Calculated properties

compound & space group & theory & result \\
\hline
SiOF2 & Pbcm & r2SCAN+rVV10 and r2SCAN & Froehlich coupling parameter of the electron polaron 2.03; binding energy of the electron polaron 172 meV; electron effective mass including polaronic renormalisation 0.84 m_e; Fröhlich α (holes) 5.17; binding energy of the hole polaron 457 meV; mean longitudinal optical phonon energy 82 meV \\
3R-MoSe2 & R3m & r²SCAN & Fröhlich effective mass for holes 0.92 m_e; electron effective mass in the Fröhlich model 0.64 m_e \\